{"formula": "N₆NbTa₅", "sg": "Pmm2", "case": "neutral V_N (site 3 of 4), relative to the pure elements, supercell of 24 atoms", "xc": "PET-OMat-S (machine-learned potential)", "energy of formation [eV]": 3.72}
{"formula": "ClNZn₂", "sg": "P3m1", "case": "neutral V_Cl, (0001) biaxial strain ε = +2% (indexed on the ordered crystal's axes), 36 atoms per cell, elemental reference states", "xc": "PBE+D3(BJ)", "energy of formation [eV]": 2.77}
{"formula": "CGeSi", "sg": "P3m1", "case": "neutral C_Ge (next to 4 C), relative to the pure elements, supercell of 24 atoms", "xc": "GGA-PBEsol", "remark": "doubtful", "energy of formation [eV]": 2.99}
{"formula": "BP", "sg": "P6₃/mmc", "case": "neutral V_B, P-rich limit, 48-atom supercell", "xc": "LAK", "remark": "doubtful: it includes the strain energy of another functional's geometry", "energy of formation [eV]": 4.37}